Computed values

## reactant complex of the gas-phase abstraction Ti(N(CH3)2)2Cl2 + CH3 → Ti(N(CH3)2)2Cl + CH3Cl, 2S+1 = 2
r2SCAN-D4//ωB97X-D3(BJ) results
remark: not checked against measurements
298 K enthalpy referenced to the isolated reactants: -5.5 kJ/mol

## RhCl3···SiHCl3 precursor complex on the gas-phase oxidative-addition pathway to RhH(SiCl3)Cl3, S = 0
ωB97M-V//ωB97X-D3(BJ) results
remark: not checked against measurements; a ground state's spin is unsure
298 K enthalpy referenced to the isolated reactants: -60.8 kJ/mol